Calculations on a freestanding HfO2 membrane with (110) faces and 3 cation layers, derived from the polar oIII polymorph (Pca2_1) (polar axis c, bare) with HSE06 on r2SCAN+rVV10 geometries (remark: not checked against measurements; it may have no barrier to the lower form; only metastable; the k-mesh can miss a band edge) yield a χ (bulk CBM, two-surface average) of 0.45 eV. With r2SCAN+rVV10, we obtain for a free-standing (100) slab of nonpolar orthorhombic (Pbcn) Hf0.5Zr0.5O2 with 6 cation layers (indexed on a 4.9 × 5.7 × 5.2 Å cell, Hf and Zr in alternate planes, at +1.5% biaxial strain, bare) (remark: not checked against measurements; the k-mesh can miss a band edge) a χ (bulk CBM, two-surface average) of 3.03 eV. Calculations on a freestanding ZrO2 membrane with (011) faces and 4 cation layers, derived from the polar oIII polymorph (Pca2_1) (polar axis c, with 1 × (F⁻ added on the positive face and O replaced by F on the negative face) per 38 Å² cell) with r2SCAN+rVV10 (remark: not checked against measurements; the k-mesh can miss a band edge) yield an electron affinity (EA) based on the bulk conduction band edge, on the face with positive polarisation charge of 4.04 eV and a bulk-referenced electron affinity (negative polarization face) of 2.25 eV.